Simulation summary

With HISS+SOC, we obtain for the (0001) surface of YF3 (space group P-3c1) (3.5 Å film) an ionization potential of 10.94 eV.
Calculations on the (100) face of Br1 Cl2 Rb1 Sr1 (space group P4/mbm, no. 127) (11.4 Å thick) with SCAN yield an ionization potential of 6.95 eV.
Calculations on the (110) face of Mg1 S2 Zn1 (space group I-42d, no. 122) (3.9 Å thick) with DFT (PBEsol) yield an ionization potential of 6.32 eV.
With EV93, we obtain for the (110) face of Pb2 Se1 Te1 (space group P2/m, no. 10) (7.7 Å thick) an ionization potential of 4.49 eV.
With HSE06 hybrid DFT, we obtain for the (010) face of aluminium telluride (space group Cc, no. 9) (12.7 Å thick) an ionization potential of 5.56 eV.
With r2SCAN+rVV10, we obtain for an isolated sheet of H2 Hf1 Se1 (space group R-3m, no. 166) (2-layer) an ionization potential of 5.80 eV.
With HSE06 hybrid DFT, we obtain for the (11-20) face of Li1 O3 U1 (space group R3c, no. 161) (10.8 Å thick) an ionization potential of 5.73 eV.
With SOGGA, we obtain for the (010) face of Al2 As3 In1 (space group Cc, no. 9) (18.5 Å thick) an ionization potential of 5.09 eV.
With MS2, we obtain for the (100) face of As1 K1 Li2 (space group Pmmn, no. 59) (8.9 Å thick) an ionization potential of 3.57 eV.
With HISS+SOC, we obtain for the (11-20) face of As2 K2 Pb1 Sn1 (space group P3m1, no. 156) (10.5 Å thick) an ionization potential of 3.82 eV.
Calculations on the (010) face of Cd1 Ge2 O5 (space group P-1, no. 2) (9.9 Å thick) with HSE06 hybrid DFT yield an ionization potential of 7.82 eV.
Calculations on N at the O position in a sheet of I2 O2 Sr2 Zn1 (sublattice concentration 1/8) with HSEsol yield an ionization potential of 6.03 eV.